Calculated properties

NbPtS2Se2 [P2/m] | LDA | computed band gap 0.00 eV
Sn5Ge3Si2 [Cm, No. 8], +0.5% (001) biaxial strain | PBE | computed band gap 0.00 eV